* Cl-terminated Si(111), reaction SiH4(g) + Cl* → H* + SiH3Cl(g) (exchange with a surface group; the two bonds swap partners) at a surface Si atom, 1.15 nm² cell: r²SCAN+rVV10 zero-point correction to the activation barrier (from the adsorbed state) 0.01 eV, zero-point correction to the transition-state energy (relative to the separated reactants) 0.03 eV, zero-point correction to the adsorption energy before reaction 0.02 eV, zero-point correction to the reaction energy (from the separated reactants to the separated products) 0.03 eV